First-principles data

Task: estimate the isotropic Eliashberg theory in PBEsol result for KHg2In2 (I4/mmm, tetragonal).
Answer: isotropic Eliashberg Tc 1.8 K

Task: estimate the a calculation of effective masses (r²SCAN on HSE06+D3's structure, without spin-orbit coupling) result for WMo2Te6 (Cm, monoclinic).
Answer: mh* along the lightest direction 1.17 mₑ, maximum eigenvalue of the hole effective-mass tensor 4.24 mₑ, energy separation between the highest and second-highest valence bands at the VBM k-point 0.25 eV, closest approach in energy of the next band to the lowest conduction band in the vicinity of the CBM 0.28 eV and minimum energy spacing between the highest and second-highest valence bands near the band edge 0.16 eV

Task: estimate the r²SCAN+rVV10 result for TiIrP (F-43m, cubic).
Answer: atomic volume 15.9 A^3/atom

Task: estimate the DFT (r2SCAN) result for SrSnN2 (I-42d).
Answer: formation energy per atom -0.49 eV atom⁻¹